{"compound": "N substituting for O near the a-Al2O3/a-InGa3Zn2O8 interface", "system": "1.2 Å into the amorphous Al2O3 from interface 1, at a site bonded to 2 Al + 1 Ga", "method": "HSE06", "remark": "one site in one model; a metastable level; not converged with the cell's size; this method missed its lab check", "+2/+1 CTL referenced to the VBM of amorphous InGa3Zn2O8 [eV]": 1.44, "trap depth below the conduction band of amorphous InGa3Zn2O8, +2/+1 transition [eV]": 1.42, "+2/+1 CTL referenced to the VBM of amorphous Al2O3 [eV]": 1.16, "trap depth below the conduction band of amorphous Al2O3, +2/+1 transition [eV]": 4.28}
{"compound": "oxygen interstitial close to the amorphous HfO2/amorphous InGa3Zn2O8 interface", "system": "2.5 Å into the amorphous HfO2 from interface 1, bonded to 2 Hf + 1 O at charge +2, bonded to 3 Hf + 1 Zn at charge -2", "method": "HISS", "remark": "one site in one model; includes a wider rearrangement of the stack; the defect moves or rebonds away from this site; the same calculation in HSE06 missed its lab check", "0/-2 CTL referenced to the VBM of amorphous InGa3Zn2O8 [eV]": 2.97}